First-principles data

Compound; System; Method; Remark; Result
interstitial B near the interface of amorphous SiO2 on amorphous InGaZnO4; 0.6 Å into the amorphous SiO2 from interface 2, bonded to 3 O at charge +3, bonded to 3 O at charge +1; HSE06; one site in one model; "total spin magnetic moment (q = +2) 1 μB; nearest-neighbour distance of the B atom (B–O), q = +2 1.321 Å; IAO atomic charge of B for the defect in charge state +2 0.38 e; maximum on-site spin moment from Hirshfeld partitioning, on B, charge state +2 0.53 μB"
an O vacancy with added H near the interface of HfO2/SiO2 on Si(001); 0.1 Å into the amorphous SiO2 from interface 1, the upper (001) face of Si against SiO2; HSE06; one site in one model; "total spin magnetic moment (q = 0) 1 μB; nearest-neighbour distance of the H atom (H–Si), q = 0 1.497 Å; IAO atomic charge of H for the defect in charge state 0 -0.15 e; maximum on-site spin moment from Hirshfeld partitioning, on Si, charge state 0 0.49 μB"
an O vacancy with added 2 F near the interface of SiO2 on 4H-SiC(11-20); 0.6 Å into the amorphous SiO2 from interface 1; HSE06; one site in one model; total spin magnetic moment (q = 0) 0.00 μB
an N dangling bond (backed by three Ga) with Se in place of the N near the interface of Si3N4 on the polar faces of GaN; 1.1 Å into the GaN from interface 2, the N face, (000-1), of GaN against Si3N4; HSE06; one site in one model; "total spin magnetic moment (q = +1) 1 μB; nearest-neighbour distance of the Se atom (Se–Ga), q = +1 2.366 Å; IAO atomic charge of Se for the defect in charge state +1 -0.05 e; maximum on-site spin moment from Hirshfeld partitioning, on N, charge state +1 0.63 μB"
O vacancy with 2 N in place of 2 O beside it near the interface of orthorhombic Hf0.5Zr0.5O2(100) on amorphous SiO2; 0.3 Å deep in the o-phase Hf₀.₅Zr₀.₅O₂, relative to interface 1; HSE06; one site in one model; "total spin magnetic moment (q = -1) 1 μB; maximum on-site spin moment from Hirshfeld partitioning, on Zr, charge state -1 0.46 μB"
an N vacancy near the interface of SiO2 on the polar faces of Al0.25Ga0.75N; 0.7 Å into the Al0.25Ga0.75N from interface 2, the N face, (000-1), of Al0.25Ga0.75N against SiO2, at a site bonded to 1 Al + 2 Ga + 1 Si; HSE06; "one site in one model; the defect moves or rebonds away from this site"; "total spin magnetic moment (q = 0) 1 μB; shortest Al-Ga distance across the vacancy in charge state 0 3.21 Å; maximum on-site spin moment from Hirshfeld partitioning, on Si, charge state 0 0.56 μB"
O interstitial near the interface between Al₂O₃ and Ga-terminated GaAs(001); 6.2 Å into the amorphous Al2O3 from interface 1, the upper cation-terminated (001) face of GaAs against Al2O3, bonded to 1 Al + 1 O at charge 0, bonded to 3 Al at charge -2; HSE06; "one site in one model; the defect moves or rebonds away from this site; its depth differs with its charge"; "total spin magnetic moment (q = -2) 0.00 μB; nearest-neighbour distance of the O atom (O–Al), q = -2 1.710 Å; IAO atomic charge of O for the defect in charge state -2 -0.89 e"
a Ga vacancy near the interface of pseudomorphic Al0.5Ga0.5N on GaN(0001); 3.6 Å into the GaN from interface 1, the Ga face, (0001), of GaN against Al0.5Ga0.5N, at a site bonded to 4 N; HSE06; "one site in one model; the defect moves or rebonds away from this site"; "total spin magnetic moment (q = +3) 0.00 μB; minimum nitrogen–nitrogen separation across the vacancy in the +3 charge state 1.53 Å"
Ga DB (3 N back-bonds) with Mg on the Ga site, SiO₂ on polar GaN, near-interface; at a depth of 0.7 Å in GaN, measured from interface 1 between its Ga face (0001) and SiO₂; HSE06; one site in one model; "total spin magnetic moment (q = 0) 0.00 μB; nearest-neighbour distance of the Mg atom (Mg–N), q = 0 2.046 Å; IAO atomic charge of Mg for the defect in charge state 0 1.66 e"
one N atom on free-standing monolayer 1H-MoS2 with O in place of one S of the upper face; where it lands from below; HSE06-D3(BJ) on r²SCAN+rVV10 geometries; -; "total spin moment Ms 1 μB; calculated occupied–unoccupied gap at the Brillouin-zone centre (81-atom periodic sheet) 1.34 eV"
near-interface V_P at the HfO₂/InP(001) interface, In-terminated; 2.0 Å into the InP from interface 2, the lower cation-terminated (001) face of InP against HfO2, at a site bonded to 4 In; HSE06; one site in one model; "total spin magnetic moment (q = +1) 0.00 μB; minimum indium–indium separation across the vacancy in the +1 charge state 3.31 Å"
Si vacancy near the Si₃N₄/Si(111) interface; d = 7.0 Å into Si from interface 1, 4 bonded Si neighbours; HSE06; one site in one model; "total spin magnetic moment (q = +2) 0.00 μB; minimum silicon–silicon separation across the vacancy in the +2 charge state 3.74 Å"
Al on Hf's site near the interface of monoclinic HfO2(001) on amorphous SiO2; 0.6 Å into the monoclinic HfO2 from interface 2, at a site bonded to 7 O; HSE06; one site in one model; "total spin magnetic moment (q = 0) 1 μB; nearest-neighbour distance of the Al atom (Al–O), q = 0 1.719 Å; IAO atomic charge of Al for the defect in charge state 0 1.32 e; maximum on-site spin moment from Hirshfeld partitioning, on O, charge state 0 0.49 μB"
near-interface V_P at the Al₂O₃/InP(001) interface, In-terminated; 2.0 Å deep in InP, measured from interface 1 (upper cation-terminated (001) face of InP against Al₂O₃), 4 In neighbours; HSE06; one site in one model; "total spin magnetic moment (q = +2) 1 μB; minimum indium–indium separation across the vacancy in the +2 charge state 4.37 Å; maximum on-site spin moment from Hirshfeld partitioning, on In, charge state +2 0.45 μB"
one HF molecule on free-standing graphene with a four-atom hole (one C and its three neighbours); permeation TS; rev-vdW-DF2 on r²SCAN+rVV10 geometries; the spin state depends on the k-mesh; total spin moment Ms 0.85 μB
interstitial H near the interface of SiO2 on Si(001); 1.2 Å into the Si from interface 1, bonded to 2 Si at charge +1, bonded to 1 Si at charge -1; HSE06; one site in one model; "total spin magnetic moment (q = +1) 0.00 μB; nearest-neighbour distance of the H atom (H–Si), q = +1 1.623 Å; IAO atomic charge of H for the defect in charge state +1 -0.17 e"
N dangling bond (backed by two Si) with added F near the interface of Si₃N₄ on the polar faces of Al₀.₂₅Ga₀.₇₅N; 3.3 Å on the a-Si₃N₄ side of interface 1, Al₀.₂₅Ga₀.₇₅N(0001) metal face; HSE06; "one site in one model; the passivant doesn't stay bonded at the defect; the defect moves or rebonds away from this site"; "total spin magnetic moment (q = -1) 1 μB; nearest-neighbour distance of the F atom (F–Si), q = -1 1.634 Å; IAO atomic charge of F for the defect in charge state -1 -0.54 e; maximum on-site spin moment from Hirshfeld partitioning, on N, charge state -1 0.65 μB"
(V_O + H) complex near the SiO₂/Si₀.₇₅Ge₀.₂₅(001) interface with Si₀.₇₅Ge₀.₂₅ coherently strained to Si; 0.4 Å from interface 1 on the amorphous SiO₂ side; HSE06; one site in one model; "total spin magnetic moment (q = +1) 0.00 μB; nearest-neighbour distance of the H atom (H–Si), q = +1 1.566 Å; IAO atomic charge of H for the defect in charge state +1 -0.24 e"
O vacancy with 2 N in place of 2 O beside it near the interface of amorphous HfO2 on monolayer WSe2; 2.0 Å from interface 1 on the amorphous HfO₂ side; HSE06+D3(BJ); "one site in one model; the defect moves or rebonds away from this site"; total spin magnetic moment (q = 0) 0.00 μB
F-decorated V_O near the interface between Al₂O₃ and In₀.₅Ga₀.₅As(110); a-Al₂O₃ region, distance d = 0.3 Å from interface 1, Al₂O₃ on the top In₀.₅Ga₀.₅As(110) face; HSE06; one site in one model; "total spin magnetic moment (q = 0) 1 μB; nearest-neighbour distance of the F atom (F–Al), q = 0 1.775 Å; IAO atomic charge of F for the defect in charge state 0 -0.48 e; maximum on-site spin moment from Hirshfeld partitioning, on Ga, charge state 0 0.24 μB"
Si adatom defect on a suspended 1T-SnS₂ monolayer; -; HSE06; "the same atoms are lower as another defect; such sites, shapes and spins missed their lab check"; "overall spin moment when the charge is +2 0.0 μB; minimum Si–S distance for defect charge +2 2.35 Å; h_Si above the outer atomic plane (q = +2) 1.42 Å; QB(Si) at q = +2 1.30 e; overall spin moment when the charge is +1 1 μB; minimum Si–S distance for defect charge +1 2.28 Å"
an adatom of O on free-standing monolayer 1T-ZrS2; -; HSE06; "the same atoms are lower as another defect; such sites, shapes and spins missed their lab check"; "overall spin moment when the charge is -1 1 μB; minimum O–S distance for defect charge -1 1.64 Å; h_O above the outer atomic plane (q = -1) 0.74 Å; QB(O) at q = -1 -1.14 e"
interstitial O near the interface of amorphous ZrO2 on amorphous SiO2; 0.4 Å into the amorphous ZrO2 from interface 1, bonded to 1 O + 1 Zr at charge +2, bonded to 1 Si + 1 Zr at charge -2; HSE06; one site in one model; "total spin magnetic moment (q = -2) 0.00 μB; nearest-neighbour distance of the O atom (O–Si), q = -2 1.582 Å; IAO atomic charge of O for the defect in charge state -2 -0.87 e"
C_i near the a-Al₂O₃/a-InGaZn₄O₇ interface; 0.1 Å into the amorphous Al2O3 from interface 2, bonded to 2 O + 1 Zn at charge +3, bonded to 1 Ga + 1 O + 1 Zn at charge 0; HSE06; one site in one model; "total spin magnetic moment (q = +1) 1 μB; nearest-neighbour distance of the C atom (C–O), q = +1 1.169 Å; IAO atomic charge of C for the defect in charge state +1 -0.09 e; maximum on-site spin moment from Hirshfeld partitioning, on C, charge state +1 0.32 μB"